{"formula": "ReW2SSe5", "sg": "Cm, no. 8", "case": "ε_biax = +1.5% in the (001) plane", "xc": "rev-vdW-DF2", "atomic volume [Å³/atom]": 20.3}
{"formula": "Co6FeV", "sg": "P-6m2, no. 187", "xc": "DFT (PBEsol)", "remark": "doubtful", "density of states within about 0.2 eV of the Fermi energy [states/eV per atom]": 1.081, "spin polarisation in the vicinity of the Fermi level [%]": -42.62, "largest atomic spin magnetic moment [μB]": 2.205, "G_Hill [GPa]": 114.0, "E_VRH [GPa]": 273.9, "c11 [GPa]": 364.2}
{"formula": "CuNpSbO", "sg": "P4/nmm, no. 129", "xc": "MACE-MPA-0 (machine-learned potential)", "atomic volume [Å³/atom]": 18.4}
{"formula": "Nb4Ti", "sg": "C2/m, no. 12", "xc": "PET-OMat-S (machine-learned potential)", "E_f [eV atom⁻¹]": 0.01}
{"formula": "GaHgGd", "sg": "P63/mmc, no. 194", "xc": "DFT (PBEsol)", "a-axis lattice constant [Å]": 4.612, "c [Å]": 7.133, "crystallographic density D_x [g/cc]": 10.81, "mean distance to the closest neighbouring atom [Å]": 2.844, "shortest Ga nearest-neighbour distance [Å]": 2.663, "maximum first-shell bond length around gallium [Å]": 2.663}
{"formula": "SnCd2PbS4", "sg": "Pmmm, no. 47", "xc": "optPBE-vdW", "atomic volume [Å³/atom]": 23.8}
{"formula": "ScGe3O6H3", "sg": "R3m", "case": "at 6 GPa", "xc": "GLLB-SC", "conduction-band effective mass [m0]": 0.77}
{"formula": "MoMn4Ti", "sg": "F-43m, no. 216", "xc": "hybrid DFT (HSE06)", "remark": "doubtful: the average over energy may be far from the value at the Fermi level itself, and can even change the other way", "density of states within about 0.2 eV of the Fermi energy [states/eV per atom]": 0.784}